dissociative attachment process e + YCl3 → Cl⁻ + YCl2 in the gas phase / r2SCAN-D4//ωB97X-D3(BJ) (remark: not checked against measurements) / thermochemical threshold energy at 0 K 1.75 eV
cubic GaAs, vacancy-Si pair (Va_{As}–Si_{As}), charge +2 / DFT-r2SCAN (remark: such values missed their lab check, which had only other elements; one k-point can split like atoms by about 0.3 eV) / initial-state Ga 2p binding-energy shift from the perfect crystal (one atom 1.7 Å from the defect's centre) 0.52 eV / initial-state Ga 2p binding-energy shift from the perfect crystal (mean over 2 atoms 3.1 Å from the defect's centre) -0.04 eV / initial-state Ga 2p binding-energy shift from the perfect crystal (mean over 2 atoms 3.6 Å from the defect's centre) 1.07 eV / initial-state Ga 2p binding-energy shift from the perfect crystal (one atom 4.2 Å from the defect's centre) -0.03 eV / initial-state Ga 2p binding-energy shift from the perfect crystal (one atom 4.8 Å from the defect's centre) 1.11 eV
Cu in place of one Si atom 1.6 Å below the Ni/Si-terminated NiSi(010) surface, axes b < a < c / r2SCAN+rVV10 on rescaled rev-vdW-DF2 geometries (remark: the same calculation in rev-vdW-DF2 missed its lab check on pure metals) / substitution energy (Cu taken from solid Cu, Si returned to solid Si) 1.35 eV / segregation energy (from the like site 5.0 Å deep, negative if this site is favored) 0.04 eV
2H-WS2 [P63/mmc], Cl on S's site next to interstitial H, 2H polytype, at the measured lattice, charge 0 / DFT-r2SCAN (remark: such values missed their lab check, which had only other elements) / initial-state W 4f binding-energy shift from the perfect crystal (mean over 2 atoms 3.9 Å from the defect's centre) -0.03 eV / initial-state S 2p binding-energy shift from the perfect crystal (mean over 2 atoms 4.5 Å from the defect's centre) -0.15 eV / initial-state S 2p binding-energy shift from the perfect crystal (one atom 4.6 Å from the defect's centre) 0.10 eV / initial-state W 4f binding-energy shift from the perfect crystal (mean over 2 atoms 4.9 Å from the defect's centre) -0.10 eV
Gd,Ge-codoped polar orthorhombic (Pca2_1) ZrO2 with Gd on 6.25% and Ge on 3.12% of the cation sites and compensating vacancies on 1.56% of the O sites, stress-free, one quasi-random Zr29Gd2GeO63 cell / DFT-HSE06 (remark: not checked against measurements) / mean optical permittivity 4.59
Hf0.5Zr0.5O2 + 6.25 at.% Ga (cation basis), orthorhombic Pbca, antipolar, with 1.56% of O sites empty to balance the dopant charge, clamped to the polar phase's (001) plane at -1% biaxial strain, in its own lowest orientation, one quasi-random Hf15Zr15Ga2O63 cell / DFT (LDA) (remark: not checked against measurements) / shortest edge of the pseudocubic cell 4.936 Å / middle edge of the pseudocubic cell 5.040 Å / longest edge of the pseudocubic cell 5.133 Å
dissociation of CH3NH* into CH3* and NH* on Mo/N-terminated β-Mo2N(001) / harmonic transition-state theory on r2SCAN+rVV10//rev-vdW-DF2 (remark: the same calculation in rev-vdW-DF2 missed its lab check on barriers) / log10 of the forward rate constant in s⁻¹ (200 °C) -3.8 / log10 of the forward rate constant in s⁻¹ (300 °C) -0.8 / log10 of the forward rate constant in s⁻¹ (400 °C) 1.3 / log10 of the backward rate constant in s⁻¹ (300 °C, per site at unit coverages) -6.4
CHOH(ads) on Ru(10-15) / r2SCAN+rVV10//rev-vdW-DF2 (remark: the same calculation in rev-vdW-DF2 missed its lab check) / formation energy (against CH4(g), H2O(g) and H2(g)) 0.91 eV
gaseous GaMe(NHtBu), name: (tert-butylamido)(methyl)gallium / r2SCAN-D4//ωB97X-D3(BJ) (remark: not checked against measurements) / vertical ionization energy 7.25 eV / adiabatic ionization energy 5.91 eV / vertical electron affinity 0.67 eV / adiabatic electron affinity 1.15 eV / anion vertical detachment energy 1.47 eV
Si-O hydrolysis step in acidic wet etching of SiO2 (modeled by the Si(OSiH3)3-OSiH3 cluster) with aqueous H3O⁺, 3 further explicit waters, etchant at 1 mol/L, associative path / ωB97M-V/C-PCM//B3LYP-D4 (remark: this method missed its lab check; probably too high, as the hydronium must stay beside the bond) / Gibbs energy of the reactant complex relative to the separated reactants (25 °C) 50.5 kJ/mol / Gibbs energy of the first intermediate relative to the separated reactants (adduct, 25 °C) 109.3 kJ/mol / Gibbs energy of the second transition state relative to the separated reactants (H transfer, 25 °C) 103.9 kJ/mol / Gibbs energy of the second intermediate relative to the separated reactants (adduct, 25 °C) 89.3 kJ/mol / Gibbs energy of the third transition state relative to the separated reactants (Si-O breaks, 25 °C) 93.4 kJ/mol / Gibbs energy of the product complex relative to the separated reactants (25 °C) 69.8 kJ/mol
N on O's site in amorphous InGaZnO4, at an O site originally bonded to Zn at 1.97 Å, Ga at 2.01 Å, In at 2.11 Å, In at 2.54 Å, Fermi level at the conduction band minimum, against ½N2 and ½O2 / DFT-r2SCAN (remark: a learned potential made the glass; not checked against measurements, and a related check on crystals missed; a single hole may be bound too weakly; one site in one model) / formation energy (charge 0) 4.78 eV
a-InGaZnO (In:Ga:Zn = 1:1:2), In atom (neighbours O at 2.13, 2.16, 2.18 and 2.24 Å; nearest metal Zn at 3.23 Å; 1.96 Å from the defect) with the most spin in its sphere at an O vacancy (charge +1; the missing O was bonded to 2 In and 2 Zn; nearest metals Zn at 1.9 Å, In at 2.0 Å, In at 2.5 Å, Zn at 3.0 Å and Ga at 3.4 Å) / HSE06 on r2SCAN geometries (remark: a learned potential made the glass; this form is never the stable one in HSE06) / net s spin on the atom (in its PAW sphere) 0.117 electrons / net p spin on the atom (in its PAW sphere) 0.076 electrons / net d spin on the atom (in its PAW sphere) 0.010 electrons